Calculated properties

When LiCl (Fm-3m) is measured, the formation enthalpy is -408 kJ/mol (298 K). wurtzite LiCl was studied in r²SCAN+rVV10, where its formation enthalpy equals -2.11 eV/atom.
GeP2Br2 (#4) was studied in r²SCAN+rVV10 (remark: or more), where its largest principal effective mass of holes equals 50 mₑ.
Within r2SCAN, Cd2B2O5 (#2) is found to have a computed smallest direct gap of 3.19 eV.
Cs2InCrBr6 (#225) was studied in r2SCAN, where its largest atomic magnetic moment equals 3.03 Bohr magnetons, its Js equals 0.00 T and its energy of the lowest non-ferromagnetic order relative to the ferromagnetic state equals -30.5 meV per magnetic atom.
K2SrTa2O7 (#139) was studied in r2SCAN, where its D_calc equals 6.16 g cm⁻³, its E_compound − E_competing phases equals -44 meV/atom and its cohesive energy Ec equals 6.28 eV/atom.
Within rev-vdW-DF2, Pd2SBr2 (#141) is found to have a D_calc of 4.62 g cm⁻³.
Within HSE06, ScRhTe (#216) is found to have a computed smallest direct gap of 1.01 eV.
LaNiAsO (#129) was studied in r²SCAN, from the Fermi surface, where its average plasma frequency equals 3.84 eV.
Li3Pd4Pb (#123) (wavelength: 633, thickness: 10) was studied in r2SCAN, where its lowest plasma energy Ep over electric-field directions equals 5.12 eV, its optical reflectivity at a wavelength of 633 nm equals 66 %, its plasmonic FOM (−Re ε/Im ε) at 633 nm equals 0.76, its L* equals 82, its a* value equals 1 and its b* equals 5.
Nb3C2Se2 (#166) was studied in optB86b-vdW, where its net spin moment equals 0.00 μ_B/atom.
Within r²SCAN+rVV10, cubic KSbF6 (remark: without LO-TO splitting) is found to have a highest-frequency Γ mode without LO–TO splitting of 660 cm-1.
Within r2SCAN, PtCdPb (#216) is found to have a net spin moment of 0.00 μ_B/atom.
Within r²SCAN+rVV10, Sr2GaNbO6 (#148) is found to have a volume of 12.2 A^3/atom.
Within r²SCAN+rVV10, chalcopyrite ZnSiN2 is found to have a formation enthalpy of -1.02 eV/atom.
MgRhH2 (#123) (wavelength: 633, thickness: 10) was studied in r²SCAN+rVV10, for the best-conducting or the mean polarisation, where its energy of the first plasmon for the polarisation of highest conductivity or averaged over polarisations equals 20.41 eV.
Lu5PtTe4 (R-3m) was studied in r²SCAN+rVV10, where its D_calc equals 9.89 g cm⁻³, its E_compound − E_competing phases equals 93 meV/atom, its cohesive energy Ec equals 5.23 eV/atom and its density of states at the Fermi level equals 0.42 per eV per atom.
LiCaBi (Pnma) was studied in r²SCAN+rVV10, where its volume equals 25.6 A^3/atom.
Within HSE06, CsCl-type KH is found to have a computed band gap Eg of 3.23 eV.
MgSnGeO5 (#15) was studied in r2SCAN, where its net spin moment equals 0.00 μ_B/atom.
Within LDA, Sc2TcAu (#225) is found to have a volume of 16.7 A^3/atom.
K2LiCaAg (P4/nmm) was studied in r2SCAN, where its volume equals 42.4 A^3/atom.
Within rev-vdW-DF2, CaBiBr2 (#166) is found to have a formation enthalpy of -1.54 eV/atom.
LaPaPd2Si6 (#99) was studied in r2SCAN, where its formation enthalpy equals -0.59 eV/atom.
Within r2SCAN, CaNiCuP2 (#119) is found to have an electrical resistivity of a square nanowire 8 nm wide at room temperature (r2SCAN) of 31.7 micro-ohm cm.